Simulation summary

We ran r²SCAN on LaNiC2 in Amm2 and found that its volume is 13.9 Å³ per atom.
When the InSn2Te2I(041) surface in Cmcm is calculated with r²SCAN+rVV10, the surface energy is 0.28 J/m².
When the PdSe(110) surface in P42/mmc (slab: large) is calculated with r²SCAN, the adsorption energy of H by r2SCAN is 0.12 eV, the adsorption energy of CO by r2SCAN is -0.96 eV and the adsorption energy of H less that of CO by r2SCAN is 1.08 eV.
When TlLa15AcIr15O48 in P1 is calculated with r²SCANh, the energy of formation is -2.27 eV per atom.
When GeBr2 in Pnma is calculated with r²SCAN+rVV10, the net moment is 0.00 μB per atom.
When PtSbI in P-1 is calculated with HSE, the calculated least direct gap is 0.53 eV.
We ran r²SCAN on Mg4Ir7Ge6 in Im-3m and found that its volume is 15.6 Å³ per atom.
We ran r²SCAN+rVV10 on laitakarite (Bi4Se3) and found that its energy of formation is -0.31 eV per atom.
When Ti5Al3N3 in P3m1 (compare: mixture) is calculated with RPBE against the same mixture relaxed again, the energy in RPBE above the mixture of its competing phases is 50 meV per atom.
We ran the study of doping limits (r²SCAN, against HSE06's band edges) on BaS2 in C2/c and found that its p-type doping limit above the valence-band top is -0.31 eV.
When the SrCu2Si(001) surface in Pmmn is calculated with r²SCAN, the work function is 2.44 eV.
We ran r²SCAN+rVV10 on NaSn2(PO4)3 in R-3 and found that its energy of formation is -2.31 eV per atom.